Simulation summary

crystal; symmetry; system; functional; result
AgBi2Se3Cl; P21/m; Se on Cl's site, in the growth that favours it most; r2SCAN+rVV10 with HSE06 band edges; "formation energy with Fermi level at valence band top (charge 0) 0.79 eV; formation energy with Fermi level at valence band top (charge -1) 0.79 eV"
MnCoRhGa; F-43m; (110) surface, ending in MnCoRhGa over MnCoRhGa; r2SCAN; surface energy 1.89 J/m2